When Fr2MoAgI6 [Fm-3m] is calculated with mBJ, the largest local spin magnetic moment μ_spin is 2.556 μ_B.
We ran SevenNet-0+D3(BJ) (machine-learned potential) on In3GaS2Se4 [P1] and found that its heat of formation is -0.6 eV/atom.